First-principles data

Calculations on Si–N bond cleavage in SiF$_3$-NHCH$_3$ (a cluster model of SiCN) by OH⁻ in aqueous solution (3 further explicit waters, etchant at 1 mol/L, associative path) with r2SCAN-D4/SMD//B3LYP-D4 (remark: this method missed its lab check) yield a Gibbs energy of the reactant complex relative to the separated reactants (25 °C) of 31.8 kJ/mol, a Gibbs energy of the first transition state relative to the separated reactants (Si-O forms, 25 °C) of 33.4 kJ/mol, a Gibbs energy of the first intermediate relative to the separated reactants (adduct, 25 °C) of 4.4 kJ/mol, a Gibbs energy of the second intermediate relative to the separated reactants (adduct, 25 °C) of -65.9 kJ/mol, a Gibbs energy of the third transition state relative to the separated reactants (3 H transfers, 25 °C) of -39.7 kJ/mol and a Gibbs energy of the third intermediate relative to the separated reactants (adduct, 25 °C) of -76.8 kJ/mol.
Calculations on the band of the O-H stretch of weakly hydrogen-bonded OH bonded to two Al (3 modes per cell) at the reacting site after the step O-H* + HfBr4 → O-HfBr3* + HBr on hydroxylated α-Al$_2$O$_3$(0001) (15.3 bridging OH/nm²) (1.4 nm² cell) with DFT (PBEsol) (remark: not checked against measurements; the product may have lower forms) yield an infrared intensity (per cell, field normal to the surface) of 380 km/mol.
Calculations on the etch step *TiF + HF(g) → *TiF-F + H (on 1 O) (HF splitting its H-F bond; once the site has reacted with 1 HF) on TiO$_2$ (rutile, P4₂/mnm, clean (110) surface) (1.15 nm² cell) with r2SCAN+rVV10 (remark: sensitive to the slab's thickness) yield a Ti-F distance at the transition state (a bond that the reaction forms) of 2.67 Å, a F-H distance at the transition state (a bond that the reaction breaks) of 0.97 Å and a lower bound on the transition state's imaginary frequency of 120 cm-1.
With HSE06 hybrid DFT, we obtain for In_As in the vicinity of the HfO$_2$/InAs(001) (In-terminated) interface (5.0 Å into the InAs from interface 2, the lower cation-terminated (001) face of InAs against HfO2, at a site bonded to 4 In, Fermi level at the VBM of InAs, against tetragonal In and grey As) (remark: one site in one model; includes a wider rearrangement of the stack; a hybrid's energy for a metal is a doubtful reference; not checked against measurements) a formation energy (charge +3) of 2.60 eV.
With r2SCAN meta-GGA, we obtain for Cl diffusion along the coincidence interface of Mo(001) with TiN(001) (matched at 8:9 surface cells, rotated by 45°, TiN strained by -0.7% and -0.7%) (remark: this method missed its lab check; an idealized interface) a migration barrier of the pair of substitutional Cl and a vacancy on Mo sites (along [010]) of 2.20 eV, a migration barrier of the pair of substitutional Cl and a vacancy on Mo sites (along [-100]) of 2.20 eV, a migration barrier of the Cl interstitial or interstitialcy (along [010]) of 2.15 eV and a migration barrier of the Cl interstitial or interstitialcy (along [-100]) of 2.15 eV.
With harmonic transition-state theory on r2SCAN+rVV10//rev-vdW-DF2, we obtain for the reaction IrCp(CO)2* → IrCp(CO)* + CO* on Ir(211) precovered with 7.7 O per nm² (1.82 nm² cell) (remark: the same calculation in rev-vdW-DF2 missed its lab check on clean surfaces' barriers; may be too fast, as any rise to the separated fragments isn't counted) a log10 of the reaction probability per collision from the gas (300 °C, if the layer doesn't block it) of 0.0.
With rev-vdW-DF2, we obtain for the reaction Al(CH3)3* → Al(CH3)2* + CH3* on Mo(110) precovered with 2.9 (CH3)3CN per nm² (1.75 nm² cell) (remark: this method missed its lab check on clean surfaces' barriers; any barrier to entering the layer is left out) an energy of the transition state relative to the gas-phase reactant of -0.53 eV.
With r2SCAN+rVV10, we obtain for the reaction O-H* + O-As(NMe2)2* → (O)2As(NMe2)* + HNMe2 (later ligand exchange; following O-H* + As(NMe2)3 → O-As(NMe2)2* + HNMe2; the grafted As is bonded to one O of the surface) on amorphous SiO$_2$ with a surface OH density of 4.1 nm⁻² (1.45 nm² cell) (remark: one patch of a glass that a learned potential made) a zero-point correction to the reaction energy (to the separated products) of -0.03 eV.